Computed values

The hafnium–oxygen complex (Hf_Si–O_i) in β-N4Si3 (space group P6_3/m) (charge -2, atom: Hf with 5 N at 2.00 to 2.95 Å and 1 O at 2.05 Å, part of the defect) was studied in HSE06 ΔSCF on r²SCAN geometries (remark: such values missed their lab check, which had only other elements; the frozen core may make Hf's shifts 10 to 20% too large), where its ΔE_B(Hf 4f) relative to Hf_Si (q = 0) equals -1.04 eV. the reaction Hf(cyclo[C(CH2)CHCHCHCH])(MeCp)* → Hf(MeCp)* + cyclo[C(CH2)CHCHCHCH]* on Si-terminated HfSi(210) (axes b < c < a) was studied in r²SCAN+rVV10//rev-vdW-DF2 (remark: the same calculation in rev-vdW-DF2 missed its lab check; an adsorbate's ring lies on the surface, and has nearly left its metal), where its activation energy from the adsorbed reactant equals 0.97 eV.